Compound, Space group, Method, Result
Ba2AuIn, No. 11, r²SCAN, "ωp 1.39 eV; r.m.s. Fermi speed 2.96 ×10⁵ m/s; λ × ρ0 86.9 ×10⁻¹⁶ Ω m²; ωp,min 0.77 eV; max. plasma freq. 1.97 eV; ρλ along the most favorable axis 47.6 ×10⁻¹⁶ Ω m²"
Pt8In2Sb, No. 123, r²SCAN, occupation n_5d per Pt atom 9.0; occupied Pt 5d band center relative to the Fermi level -3.12 eV; occupation n_5s per In atom 1.1; occupied In 5s band center relative to the Fermi level -6.56 eV; occupation n_5p per In atom 2.1; occupied In 5p band center relative to the Fermi level -4.69 eV